formula; symmetry; system; observed; theory; remark; result
gas-phase oxidative addition Rh(MeCp) + HI → RhH(MeCp)I; -; -; -; ωB97X-D3(BJ); -; Hirshfeld charge of the rhodium atom in the product 0.26 e
bare W(110); -; "reaction MoCp2H2 → MoH(C5H5)2* + H* (MoCp2H2 = bis(cyclopentadienyl)dihydridomolybdenum) at a full inhibitor layer of aniline (bound by aniline → C6H6N* + ½ H2; 2.0 per nm²), 1.48 nm² cell, gas at 10 Pa"; -; transition-state theory on r²SCAN+rVV10; "not checked against measurements; a spectator ligand has slipped on or left its metal; from a constrained structure, not a true saddle; with estimated vibrations"; "log₁₀ of the Arrhenius prefactor for the surface reaction starting from the adsorbed state, in s⁻¹, at 250 °C 13.1; log10 of the surface reaction rate constant relative to the adsorbed state, k in s⁻¹, T = 250 °C 0.9"
bare β-Si3N4(0001); -; "surface N atom (bonded to 2 Si, and to Hf of the adsorbate; 0.4 Å below the adsorbate-free surface's top heavy atom; one of 3 alike) beside the adsorbed product of the step HfCl4 → HfCl3* + Cl*, coverage 0.67 per nm²"; -; r²SCAN on r²SCAN+rVV10 geometries; "the surface is metastable, as it has a lower form; the product may have lower forms"; "net Bader charge of the nitrogen atom in the ground state -2.09 e; Bader atomic charge q(N) in the core-hole final state, hole charge counted -1.62 e; max–min spread in initial-state N 1s chemical shifts among like atoms 0.06 eV"
copper (Cu); Fm-3m, cubic; (775) slab, miscut from (111), without reconstruction; Cu (Fm-3m): mean surface energy 1.67 J/m² (near melting point); r²SCAN+rVV10 on rescaled PBEsol geometries; not checked against measurements; surface energy γ 1.9 J m⁻²